r2SCAN run on hexagonal gallium nitride, N interstitial neighboring a N interstitial, charge +2, Cs symmetry, local vibrational mode: the highest of 8 found about its light atoms, shared by the defect's N and N (remark: the defect has a further local mode, which wasn't calculated) finished: isotope shift of the harmonic wavenumber (¹⁵N in place of ¹⁴N at both of the defect's N) = -44.0 cm-1, isotope shift of the harmonic wavenumber (¹⁵N in place of ¹⁴N at an N 1.34 Å from the defect's N) = -2.2 cm-1
LAK on r2SCAN geometries run on ZnO (P63mc) with Al on 2.78% of the Zn sites (1.2×10²¹ cm⁻³), periodic array of neutral dopants, at the undoped r2SCAN lattice, no spin-orbit coupling (remark: the same calculation in HSE06 missed its lab check) finished: rise of the absorption edge (undoped host with as many electrons in rigid bands) = 1.319 eV, optical effective mass (undoped host with as many electrons in rigid bands) = 0.469 m_e, unscreened plasma energy (undoped host with as many electrons in rigid bands) = 1.86 eV
r2SCAN+rVV10 run on clean m-HfO2(001), Cl atom (bonded to Mo, and to Hf of the surface) of intact adsorbed MoO2Cl2, surface coverage 0.95 nm⁻² (remark: the surface is metastable, as it has a lower form; partly dissociated, with a bond stretched by over 18%; at best metastable, as a reacted form is lower; a bond of the surface opens) finished: bond length Cl-Mo = 2.67 Å, bond length Cl-Hf (to the surface) = 2.52 Å, height above the adsorbate-free surface's top heavy atom = 1.8 Å
PBE0-D3(BJ)/SMD//B3LYP-D4 run on Ge–O bond cleavage in Ge(OH)3-OGe(OH)3 (a cluster model of GeO2) by H3PO4 in aqueous solution, 3 additional explicit H₂O, etchant at 1 mol L⁻¹, associative reaction path (remark: this method missed its lab check) finished: Gibbs energy barrier at 25 °C (largest rise from the reactants or any minimum reached first) = 33.7 kJ/mol, log10 of the Eyring rate per bond in s⁻¹ (25 °C, 1 mol/L of etchant) = 6.9
r2SCAN+rVV10 run on SiH2Cl2/m-ZrO2(-111) adsorption system, fluorinated surface with 18.0 fluorine atoms/nm², undissociated, 0.75 molecules/nm² (remark: the surface is metastable, as it has a lower form) finished: net Bader charge on the adsorbate = 0.04 e, vacuum level shift on adsorption = -0.36 eV
r2SCAN+rVV10 run on Mo(C6H6)2 adsorbed on Mo(110)-(2×1)-O with 0.5 ML O in threefold hollows, coverage 0.89 per nm², reacted: split into MoC6H6 (on Mo and O) and C6H6 (unbound), 6 Mo-C bonds opened (remark: not checked against measurements; other products may be lower) finished: reactive adsorption energy from the gas (negative if exothermic) = -2.67 eV
r2SCAN+rVV10 run on polar Pca2₁ phase of HfO2 with 3.12 cat.% Sr and compensating vacancies on 1.56% of O sites, biaxially strained (-3%) (001) film, single Hf31SrO63 SQS, coherent polarization reversal through the tetragonal structure finished: volume per cation site (at the transition state) = 32.01 Å³, calculated band gap (at the transition state) = 4.54 eV
optB88-vdW//rev-vdW-DF2 run on the reaction Al(CH3)F2* → Al(CH3)F* + F* on Al/Ni-terminated NiAl(110) (remark: the same calculation in rev-vdW-DF2 missed its lab check; the top lies below the separated reactants or products) finished: activation barrier from the adsorbed reactant = 0.71 eV, energy of the transition state relative to the gas-phase reactant = -1.09 eV
r2SCAN run on cerium-doped Hf0.5Zr0.5O2, monoclinic P21/c polymorph, 6.25% cation-site doping, epitaxially strained to the (001) plane of the polar phase at +3% biaxial strain, in its own lowest-energy orientation, single Hf15Zr15Ce2O64 SQS (remark: not checked against measurements) finished: shortest edge of the pseudocubic cell = 5.133 Å, middle edge of the pseudocubic cell = 5.231 Å, longest edge of the pseudocubic cell = 5.445 Å
r2SCAN run on In-substituted AlN in the zinc blende structure, with an In cation site fraction of 25%, stress-free, Al36In12N48 SQS supercell, one configuration (remark: not checked against measurements) finished: energy relative to the wurtzite phase = 37.5 meV per formula unit
r2SCAN run on a-In–Ga–Zn–O with cation ratio In:Ga:Zn = 3:1:2, In atom (neighbours O at 2.05, 2.09, 2.12, 2.32, 2.38 and 2.48 Å; nearest metal Zn at 3.13 Å; 4.02 Å from the defect) at an O vacancy (charge +1; the missing O was bonded to 1 In, 1 Ga and 2 Zn; nearest metals Ga at 1.8 Å, In at 2.0 Å, Zn at 2.6 Å, Zn at 2.8 Å and Zn at 2.9 Å) (remark: a learned potential made the glass; the structure isn't a minimum in HSE06; this form is never the stable one in HSE06) finished: net s spin on the atom (in its PAW sphere) = 0.003 electrons, net p spin on the atom (in its PAW sphere) = 0.003 electrons, net d spin on the atom (in its PAW sphere) = 0.002 electrons
BEEF-vdW on rescaled rev-vdW-DF2 geometries run on Hf substituting for one Cu atom at a depth of 1.8 Å in Cu(100) (remark: the same calculation in rev-vdW-DF2 missed its lab check on pure metals) finished: substitution energy (Hf taken from solid Hf, Cu returned to solid Cu) = 0.09 eV, segregation energy (from the like site 5.4 Å deep, negative if this site is favored) = -0.10 eV
PBE0-D3(BJ)//ωB97X-D3(BJ) run on Pt(CO)3(NH3)(g) dissociating to Pt(CO)3(g) and NH3(g) (remark: not checked against measurements) finished: bond dissociation energy at 0 K = 0.25 eV
ωB97M-V//ωB97X-D3(BJ) run on gas-phase ligand exchange between ZnCl2 and SiH2Cl2 to form ZnHCl and SiHCl3 (remark: not checked against measurements) finished: reaction enthalpy at 298 K = 13.5 kJ/mol, Gibbs energy of reaction at 100 °C and 1 bar = 14.1 kJ/mol, Gibbs energy of reaction at 200 °C and 1 bar = 13.8 kJ/mol, Gibbs energy of reaction at 300 °C and 1 bar = 13.5 kJ/mol, Gibbs energy of reaction at 400 °C and 1 bar = 13.0 kJ/mol
rev-vdW-DF2 run on CHNC/CoSi(100) with mixed Co/Si termination finished: net Bader charge on the adsorbate = -1.09 e, work function change on adsorption (one adsorbate per 1.17 nm²) = 0.12 eV, highest harmonic wavenumber of the adsorbate = 2986 cm-1
r2SCAN+rVV10 run on polar Pca2₁ phase of ZrO2 with 3.12 cat.% Zn and compensating vacancies on 1.56% of O sites, (001) film, ε_xx = ε_yy = 0%, single SQS cell (Zr31ZnO63) finished: mean Bader charge of Zn = 1.36 e, mean Bader charge of Zr = 2.69 e, mean Bader charge of O = -1.34 e
harmonic transition-state theory on RPBE//rev-vdW-DF2 run on the reaction SiI3OC(CH3)(CHC(CH3)(O))* → acac* + SiI3* on Ru/Si-terminated CsCl-type RuSi(110), acac: acetylacetonate (remark: a lower, chelated state may have been missed; it probably has a faster way to split; only an estimate, as no saddle converged; the reactant is unbound in this method, so this means little) finished: log10 of the forward rate constant in s⁻¹ (200 °C) = 5.6, log10 of the forward rate constant in s⁻¹ (300 °C) = 6.8, log10 of the forward rate constant in s⁻¹ (400 °C) = 7.6
HISS run on Ga substituting for Hf near the a-HfO2/a-InGaZn4O7 interface, site in the amorphous HfO2 film, 3.8 Å off interface 1, CN = 7 (O) (remark: one site in one model; includes a wider rearrangement of the stack; not converged with the cell's size; its depth differs with its charge; the same calculation in HSE06 missed its lab check) finished: effective correlation energy U (charge 0) = -0.96 eV
HSE06 on r2SCAN geometries run on a-In–Ga–Zn–O with cation ratio In:Ga:Zn = 2:1:2, Zn atom (bonded to 5 O; to 4 O without the defect; 3.36 Å from the defect) at an O vacancy (charge 0; the missing O was bonded to 1 In, 1 Ga and 1 Zn; nearest metals Ga at 1.5 Å, Zn at 1.6 Å, In at 2.2 Å, Zn at 3.3 Å and Zn at 3.4 Å) (remark: such values missed their lab check; a learned potential made the glass) finished: quadrupole coupling C_Q of ⁶⁷Zn = 21.3 MHz
transition-state theory on r2SCAN+rVV10 run on hydroxylated anatase TiO2(001), with 4.7 terminal OH per nm², etch step HBr(g) → Br (on 1 Ti) + H (on 1 O) (HBr splitting its H-Br bond, starting over Ti and O), surface area of 1.28 nm² per cell (remark: not checked against measurements) finished: log10 of the rate of crossing the barrier in s⁻¹ (from the gas at 1 Torr, per free site, 250 °C) = 4.3, log10 of the rate of crossing the barrier in s⁻¹ (from the gas at 1 Torr, per free site, 600 °C) = 3.8, log10 of the rate constant of crossing the barrier in s⁻¹ (from the adsorbed state, 25 °C) = 10.7, log10 of the rate constant of crossing the barrier in s⁻¹ (from the adsorbed state, 250 °C) = 11.3, log10 of the rate constant of crossing the barrier in s⁻¹ (from the adsorbed state, 600 °C) = 11.6
transition-state theory on r2SCAN+rVV10 run on TiN (100), bare, RuO4 adsorbed on a full inhibitor layer of butanethiol (bound by BuSH → C4H9S* + ½ H2; 5.6 per nm²), less one molecule per cell,, cell footprint 1.78 nm², gas pressure set to 10 Pa (remark: not checked against measurements; its electronic state is in doubt; the adsorbed precursor is ionized, so this holds only at about one per cell; the reference layer relaxed to a lower form; with estimated vibrations) finished: log10 of the equilibrium fractional coverage by the intact molecule, ignoring reactions (250 °C) = -3.9
LC-ωPBE-D3(BJ)/SMD//B3LYP-D4 run on water attack on a SiF3-CH2SiH3 cluster representing SiC or SiCO with Si–C bond rupture in aqueous medium, extra explicit H2O: 3, medium: pure water, mechanism: associative (remark: this method missed its lab check) finished: Gibbs energy of the reactant complex relative to the separated reactants (25 °C) = 19.6 kJ/mol, Gibbs energy of the first transition state relative to the separated reactants (Si-O forms, 25 °C) = 35.6 kJ/mol, Gibbs energy of the first intermediate relative to the separated reactants (adduct, 25 °C) = 20.2 kJ/mol, Gibbs energy of the second transition state relative to the separated reactants (H transfer, 25 °C) = 23.5 kJ/mol, Gibbs energy of the second intermediate relative to the separated reactants (adduct, 25 °C) = 19.8 kJ/mol, Gibbs energy of the third transition state relative to the separated reactants (Si-C breaks and H transfer, 25 °C) = 147.8 kJ/mol
PBEsol run on Sc-doped wurtzite GaN with Sc on 16.7% of cation sites, (0001) film, ε_xx = ε_yy = 0%, single SQS cell (Ga40Sc8N48) (remark: the same calculation in r2SCAN+rVV10 missed its lab check) finished: optical permittivity perpendicular to c = 6.05, optical permittivity along c = 6.25
PBE0-D3(BJ)//ωB97X-D3(BJ) run on the gas-phase dissociative electron attachment e⁻ + Bi(OMe)2 → Bi(OMe)⁻ + OCH3 (remark: not checked against measurements) finished: thermochemical threshold energy at 0 K = 0.80 eV